First-principles data

- amorphous ZrO₂ film on amorphous SiO₂, model's 21 Zr atoms bonded to six O in the amorphous ZrO2 in a stack: PBEsol on HSE06 geometries (remark: atoms' shifts narrowly missed their lab check; one small model of the interface) average Zr 3d binding-energy shift in the initial-state approximation, referenced to the mean of the zirconium atoms inside the amorphous ZrO₂ -0.03 eV, initial-state Zr 3d XPS shift (minimum, referenced to the average peak position inside the amorphous ZrO₂ film) -0.42 eV, maximum Zr 3d binding-energy shift in the initial-state approximation, referenced to the mean in the amorphous ZrO₂ interior 0.59 eV
- amorphous ZrO2 between TiN(001) electrodes with 5.2 more O per nm², model's 7 Zr atoms bonded to eight O in the amorphous ZrO2 in a stack: PBEsol on r²SCAN geometries (remark: atoms' shifts narrowly missed their lab check; one small model of the interface; the shift's zero is unsure by a few tenths of an eV) average initial-state Zr 3d chemical shift referenced to the mean peak position in amorphous ZrO₂ between 3 and 5.5 Å from the metal 0.10 eV, lowest Zr 3d binding energy shift in the initial-state approximation, relative to the average binding energy in amorphous ZrO₂ at 3–5.5 Å from the metal -0.14 eV, maximum initial-state Zr 3d binding energy minus the mean value in the amorphous ZrO₂ layer 3–5.5 Å from the metal 0.42 eV
- W(001)/orthorhombic Hf₀.₅Zr₀.₅O₂/W(001) stack with 6.0 extra O atoms per nm², model's 28 Zr atoms bonded to seven O in the orthorhombic Hf0.5Zr0.5O2 in a stack: PBEsol on r²SCAN geometries (remark: atoms' shifts narrowly missed their lab check; one small model of the interface; the stack has a lower, rebuilt form; the shift's zero is unsure by a few tenths of an eV) mean initial-state Zr 3d binding-energy shift (relative to the mean line 3 to 5.5 Å from the metal in the orthorhombic Hf0.5Zr0.5O2) 0.07 eV, lowest initial-state Zr 3d binding-energy shift (relative to the mean line 3 to 5.5 Å from the metal in the orthorhombic Hf0.5Zr0.5O2) -0.24 eV, highest initial-state Zr 3d binding-energy shift (relative to the mean line 3 to 5.5 Å from the metal in the orthorhombic Hf0.5Zr0.5O2) 0.33 eV